Simulation summary

## GaN(0001) with 75% of the surface Ga atoms terminated by OH and 25% by H2O, after adsorption of 1.9 HCl/nm², removal of one surface atom as NH3(g), 1.05 nm^2 surface supercell
r²SCAN+rVV10 results
remark: not checked against measurements; a rebuilt layer, which a real surface needn't reach; an upper bound; the polar slab has an unscreened field; the starting surface has a lower form
lowest-energy removal cost among the sites examined, any ligands taken off the surface: 1.23 eV